Computed values

formula  space group  system  functional  remark  isotropic ⁶¹Ni hyperfine coupling a [MHz]
rutile GeO₂  -  point defect Ni_Ge, charge -2, spin 1, about D2h symmetry, nucleus: Ni with 6 O at 1.99 to 2.01 Å, part of the defect and with the most spin  PBEsol on HSE06 geometries  transition-metal guests' couplings missed their lab check; much of the isotropic part may be the PAW potential's error; the orbital term is left out, and may be large  55.7
cubic Y2O3  Ia-3  Ni on Y's site, charge -1, spin 1, on the Y site with 6 O at a mean 2.28 Å, about S6 symmetry, nucleus: Ni with 6 O at 2.24 Å, part of the defect and with the most spin  DD-PBE0 on HSE06 geometries  transition-metal guests' couplings missed their lab check; much of the isotropic part may be the PAW potential's error; the orbital term is left out, and may be large  75.0
Si  -  (Zn_Si–Niᵢ) defect complex, charge -1, spin 1/2, about Cs symmetry, nucleus: Ni with 5 Si at 2.30 to 2.34 Å and 1 Zn at 2.38 Å, part of the defect and with the most spin  DD-PBE0 on HSE06 geometries  transition-metal guests' couplings missed their lab check; much of the isotropic part may be the PAW potential's error; the orbital term is left out, and may be large  35.6